DFT results

r²SCAN gives K2HgO2(1 1 0) surface (I4/mmm, #139) (K2HgO2 termination above K2HgO2, from the bulk band edges) an electron affinity of 1.83 eV.

HSE06 gives the (10-1) surface of CuPt2S4 (P2/m) (ending in S over Pt2S2, from the bulk band edges) an electron affinity of 5.47 eV.

HSE06 gives Sr6ZrO8(1 0 0) surface (Fm-3m, #225) (Sr2ZrO4 termination above O, from the bulk band edges) an electron affinity of -0.04 eV.

r2SCAN+U predicts that BaNd2NiO5(1 0 0) surface (Immm, #71) (BaNd2NiO5 termination above BaNd2NiO5, from the bulk band edges) (remark: 4f levels left out) has an electron affinity of 1.34 eV.

HSE06 predicts that the (001) surface of MgCdSi2As4 (I-4) (ending in half a plane of As over MgSi, from the bulk band edges) has an electron affinity of 3.85 eV.

r²SCAN predicts that CaMgP2O7(0 0 1) surface (P-1, #2) (2 O termination above O, from the bulk band edges) has an electron affinity of 1.69 eV.

r²SCAN predicts that α-Ca3Al2N4(0 1 0) surface (N termination above CaAl, from the bulk band edges) has an electron affinity of 0.57 eV.

r2SCAN+rVV10 gives the (010) surface of BaGdAuSe3 (Cmcm) (ending in half a plane of Ba over 2 Se, from the bulk band edges) an electron affinity of 1.12 eV.

r²SCAN predicts that the (130) surface of Zr3WN6 (Cmc21) (ending in N over Zr and N, from the bulk band edges) has an electron affinity of 3.17 eV.

HSE06 gives the (1 0 0) surface of Cs3(HSeO4)(SeO4) (P2_1/m, #11) (2 Cs termination above 2 O, from the bulk band edges) an electron affinity of 0.98 eV.

HSE06 predicts that Sn3GeTe4(11-20) surface (R3m, #160) (half a layer of Sn2Te2 termination above SnGeTe2, from the bulk band edges) has an electron affinity of 3.86 eV.

r²SCAN gives the (001) surface of NaS2 (I-42d) (ending in Na over 2 S and 2 S, from the bulk band edges) an electron affinity of 2.29 eV.